Computed values

Formula  Space group  System  observed  Method  Remark  Bulk modulus B_0 [GPa]
SrAg2Ga  R-3m, #166  -  -  PET-OMat-S (machine-learned potential)  -  42
Cs2PbSnCl6  P4/mmm, #123  -  -  PBE  -  22
MgCd2ZnO4  P3m1  -  -  SevenNet-0 (machine-learned potential)  -  102
diamond cubic Si  -  -  bulk modulus = 102 GPa (diamond structure, single crystal)  r2SCAN  -  97
GaScO3  P3m1  -  -  PBE+D3(BJ)  -  91
ordered In0.5Ga0.5Se  R3m, #160  -  -  vdW-DF-cx  -  30
ordered Ta0.5Nb0.5O2  Cmmm, #65  -  -  PET-OMat-S (machine-learned potential)  -  231
rock-salt TiC  -  -  bulk modulus = 247 GPa (initial value from lattice parameter compression, shock-based marker pressure scale, high-pressure X-ray diffraction)  PBEsol  -  267
ZrSiO4  Cmmm, #65  -  ZrSiO4 (zircon, I41/amd): bulk modulus = 227.9 GPa (single crystal, 298 K, adiabatic, nonmetamict)  PET-OMAD-S (machine-learned potential)  -  244
ordered Ga0.75Al0.25Sb0.75As0.25  R3m, #160  -  -  MACE-MPA-0 (machine-learned potential)  -  51
ordered ScIn0.5Ga0.5Se3  R3, #146  -  -  MACE-MPA-0 (machine-learned potential)  -  57
Hf3MoN2  Cc  -  -  PET-OMat-S (machine-learned potential)  -  202
ordered Sn0.5Si0.5O2  P2, #3  -  -  SevenNet-l3i5+D3(BJ) (machine-learned potential)  -  24
Pd  Fm-3m, #225  -  bulk modulus = 190.9 GPa (fcc)  PET-OMat-S (machine-learned potential)  -  159
CsNaNiF4  I4mm  -  -  SevenNet-0 (machine-learned potential)  -  29
PdBr2  R-3m, #166  at the lattice parameters of NiBr2  -  LDA  -  48
ZnSiN2  R-3m, #166  -  -  PBE+D3  -  241
SmY  P6_3/mmc, #194  -  -  PBEsol  not the ground state  29
NaCdP  P6_3mc, #186  -  -  PBE+D3(BJ)  -  32
Co3Fe  Pm-3m  -  -  SevenNet-0 (machine-learned potential)  -  200
AuCdSn2  P-3m1, #164  -  -  PET-OMat-S (machine-learned potential)  -  41
PtNiTe2  R3m, #160  -  -  LDA  -  75
FeCdSb2S2  Pm, #6  -  -  SevenNet-l3i5 (machine-learned potential)  -  77
Sn6GeSi9  R3m  -  -  GFN1-xTB (tight binding)  -  60